DFT results

When calcium tin selenide (Ca2SnSe4) (Cmmm) is calculated with SevenNet-l3i5 (machine-learned potential), the bulk modulus B0 is 34 GPa.

We ran DFT-r2SCAN on YPd5Al4 intermetallic (P4/mmm) (+1.5% uniaxial deformation along [100]) and found that its volume is 16 Å3/atom.

When Sc4Pd2AgIn (R-3m) (-0.5% biaxial strain in the (11-20) plane) is calculated with DFT-PBEsol, the volume is 19 Å3/atom.

We ran DFT-HSE06 on Al2AsGa4Sb5 (C2) (-0.5% (001) biaxial strain) and found that its volume is 28 Å3/atom.

When MnIrBi3 intermetallic (Cmmm) is calculated with DFT-PBEsol, the magnetic moment per atom is 0.7 μ_B/atom.

We ran vdW-DF-C09 on Ba2TiO3F2 (P4/nmm) (remark: doubtful: it includes the strain energy of another functional's geometry) and found that its ΔHf is -3.7 eV/atom.

When C5Nb2Si2Zr (P3m1) (P3m1 ordered phase, 10% dissimilar pairs) is calculated with DFT-HSE06, the D(E) averaged from about 0.4 eV below to about 0.4 eV above EF is 0.207 states/eV per atom.

We ran r²SCAN+D3(BJ)-ATM on yttrium scandium aluminum nitride (Y3Sc3Al2N8) (R3m) (+1.5% uniaxial deformation along [1-100]) and found that its volume is 12 Å3/atom.